Computed values

PbF3 (space group Fm-3m, No. 225) by WC => volume 22.3 Å³ per atom
SeS3 (space group P1, No. 1) by rVV10 => calculated band gap 1.45 eV
K4Na2PSb (space group P-6m2) by DFT (PBEsol) => formation energy -0.35 eV per atom
Mg3La3CuAu2Zn3 (space group Imm2, No. 44) by DFT (r2SCAN) => density 7.188 g/cm³, mean distance to the nearest neighbour 3.029 Å, lattice constant a 4.984 Å, lattice constant b 15.02 Å, lattice constant c 7.057 Å, mean distance from Cu to its 8 nearest neighbours 3.036 Å
ordered In0.5Al0.5N (space group Pmn2_1, No. 31), under uniaxial strain of -0.8% in the [010] direction by DD-r2SCANH => calculated band gap 2.59 eV; vs lab value: In0.5Al0.5N (alloy, wurtzite, P63mc): optical gap = 2.56 eV (film, sputtered on sapphire, degenerate n-type 10^20-10^21 cm-3, Burstein-Moss shifted)
ordered SrRhGe0.5Si0.5 (space group P4mm, No. 99) by PET-OMat-S (machine-learned potential) => elastic constant C44 34.27 GPa, Poisson's ratio (Hill average) 0.221, longitudinal speed of sound in a polycrystal 4.400 km/s, transverse speed of sound in a polycrystal 2.635 km/s, elastic Debye temperature 297.1 K
zinc-blende InSb (space group F-43m) by hybrid DFT (HSE06) => calculated band gap 0.31 eV; vs lab value: band gap = 0.17 eV (sphalerite, 300 K, direct)
HfCo4Pt (space group F-43m, No. 216) by hybrid DFT (HSE06) => density of states within about 0.2 eV of the Fermi level 0.533 states/eV per atom, spin polarisation near the Fermi level -17.41 %, largest spin moment on one atom 1.968 μB